Crystal	Space group	System	expt.	Method	Remark	Result
CuTa$_{2}$O$_{6}$ (copper(II) tantalate)	P$\bar{1}$	(001) slab, film 5.9 angstroms in thickness	-	r2SCAN	not the ground state	valence band maximum below the vacuum level 5.49 eV
ordered Ga$_{0.75}$Al$_{0.25}$As$_{0.75}$Sb$_{0.25}$	R3m	(11$\bar{2}$0) slab, film 10.2 angstroms in thickness	-	SevenNet-0 (machine-learned potential)	-	γ$_{surf}$ 0.48 J m-2
Au$_{5}$In$_{2}$	C2/c	(001) slab, film 15.0 angstroms in thickness	-	PBEsol	-	average distance from each atom to its closest neighbor 2.794 angstrom; extent of the slab's atomic coordinates along the surface normal 13.75 angstrom; minimum nearest-neighbour distance 2.732 angstrom
Ba$_{2}$Pd$_{4}$SnSb$_{3}$	C222	-	-	r2SCAN	-	near-Fermi-level density of states (DOS, window half-width ≈ 0.4 eV) 0.499 states/eV per atom
AlSBr	C2/m	Mg at the Al position, 1 of 12 replaced	-	r2SCAN	-	net μ$_{spin}$ per cell 1 Bohr magnetons; largest on-site spin moment 0.480 Bohr magnetons
NbV$_{6}$Mo$_{2}$	-	(001)-oriented film, thickness ≈ 9 Å, indices referred to the ordered cell, Cr substituted for the outermost V	-	PBEsol	-	theoretical band gap 0.00 eV
Rb4KH5	R-3m	-	-	r2SCAN	doubtful	electron band mass 0.50 m₀
CsHgAlF$_{6}$	P312	neutral missing F atom, calculated in a cell of 27 atoms	-	LDA	-	net μ$_{spin}$ per cell 1 Bohr magnetons; largest on-site spin moment 0.737 Bohr magnetons
ZrRuIrAl	F$\bar{4}$3m	(110) slab, film 4.4 angstroms in thickness	-	revTPSS	doubtful: it includes the strain energy of another functional's geometry	γ$_{surf}$ 2.32 J m-2
Hf4CN3	P-3m1	(10-10) surface, 10.9 Å film	-	vdW-DF2	-	near-Fermi-level density of states (DOS, window half-width ≈ 0.2 eV) 0.314 states/eV per atom
Sr6PtBi2	P-62m	-	-	PBEsol	-	near-Fermi-level density of states (DOS, window half-width ≈ 0.4 eV) 0.630 states/eV per atom
Mg$_{3}$Y$_{3}$PtPd$_{2}$	P$\bar{6}$2m	(10$\bar{1}$0) slab, film 12.6 angstroms in thickness	-	MS-PBEl	-	WF 3.00 eV
Te$_{6}$As$_{3}$P$_{5}$	Pm	-	-	rev-vdW-DF2	-	near-Fermi-level density of states (DOS, window half-width ≈ 0.4 eV) 0.223 states/eV per atom; mixing energy relative to Te$_{3}$As$_{4}$ and Te$_{3}$P$_{4}$ in the R$\bar{3}$m structure -0.354 meV atom⁻¹
gamma-disodium molybdate	-	Cr at the Mo position, 1 of 4 replaced	undoped Na2MoO4 (Fd-3m): optical gap = 4.57 eV (absorption edge from [F(R)hv]^2 plot, UV-Vis diffuse reflectance)	DSH	-	theoretical maximum gap around the Fermi energy 7.208 eV; theoretical E$_{LUMO}$ − E$_{HOMO}$ 7.208 eV
D019 Fe$_{3}$Ga	-	Pd at the Fe position, 1 of 18 replaced	-	MACE-MPA-0 (machine-learned potential)	-	substitution energy -0.21 eV
RbMgAgTe2	I-4m2	-	-	r2SCAN+SOC	-	theoretical band gap 1.84 eV